| Compound | Space group | Case | Method | Remark | Hole mass (harmonic mean over directions) [m_e] |
|---|---|---|---|---|---|
| ZrPt2S4Te2 | C2/m | - | r²SCAN+D3(BJ) | doubtful: the gap is so narrow that the bands may be inverted | 0.267 |
| ordered Zn0.75Hg0.25Se | Pmm2 | - | HSE | doubtful | 0.293 |
| Ba2CdGe2O7 | P-42_1m | - | GGA-PBEsol | - | 2.892 |
| ordered CdSe0.125Te0.875 | R3m | - | GGA-PBEsol | - | 0.137 |
| InVO4 | I41/a | +3% shear strain between [100] and [001] | r²SCAN | doubtful | 1.893 |
| Sc2Si4O11 | P-1 | +1.6% [100] uniaxial strain | LDA | doubtful | 6.055 |
| ScBi3Sb2Se9 | P3m1 | - | r²SCAN+D3(BJ) | - | 0.458 |
| La2Zr2O7 | Fd-3m | ε_biax = +2.4% in the (111) plane, all other strains zero | HSE | doubtful | 1.361 |
| TiSiC2 | P6_3mc | - | LDA | - | 0.536 |
| C4H12Si | Pnma | P = 2 GPa | rVV10 | - | 1.627 |
| C5H5BrClN | Pca2_1 | P = 0.5 GPa | r²SCAN | doubtful | 3.983 |
| Ga5PAs3Sb | Imm2 | - | optB86b-vdW | doubtful: the gap is so narrow that the bands may be inverted | 0.056 |